Within B3LYP-D4/C-PCM, the fourth intermediate in the aqueous cleavage of the Si-H bond of SiH2(NH2)-H (a cluster model of hydrogen-rich nitride or polysilazane) by OH⁻ (3 further explicit waters, etchant at 1 mol/L, associative path; at this point: with the bond broken and a new group on the center) is found to have a Si–H distance to the leaving group of 3.716 Å.